Computed values

crystal; space group; method; result
PbBi2O3(TeO3); Cmc21; DD-RSH-CAM with spin-orbit coupling; calculated excess of the least direct gap over the band gap by DD-RSH-CAM 0.18 eV
hexagonal ordered Sr0.5Ca0.5AlGe; #187; GGA-PBEsol; volume 23.2 Å³/atom
Mg2NCl; I-42d; r²SCAN; volume 17.6 Å³/atom
monoclinic K2AgAuTe2; #10; HSE; calculated band gap 1.46 eV